Simulation summary

## CuAlSiSe4 [I-4]
r²SCAN results
volume: 23.2 Å³/atom